{"formula": "ThPt2", "sg": "I4/mmm", "xc": "r²SCAN", "average DOS within approximately ±0.2 eV of the Fermi level [states/eV per atom]": 0.298}
{"formula": "Pt2CuZn(100)", "sg": "I4/mmm", "case": "7.9 Å thick", "xc": "SOGGA", "average DOS within approximately ±0.2 eV of the Fermi level [states/eV per atom]": 0.471}